| formula | theory | Al-I distance in the transition state (breaking bond) [Å] | magnitude of the transition state's imaginary frequency (rigid slab) [cm-1] | net Bader charge on the adsorbate in the transition state [e] | zero-point correction to the forward barrier [eV] |
|---|---|---|---|---|---|
| Al(CH<sub>3</sub>)<sub>2</sub>I* → Al(CH<sub>3</sub>)<sub>2</sub>* + I* on the Al-terminated D0₂₃ ZrAl<sub>3</sub>(110) surface | rev-vdW-DF2 | 3.36 | 22 | -1.12 | -0.01 |
| the reaction AlClI* → AlCl* + I* on Al/Cu-terminated η2-CuAl(001) (axes b < c < a) | rev-vdW-DF2 | 3.13 | 40 | -0.93 | -0.01 |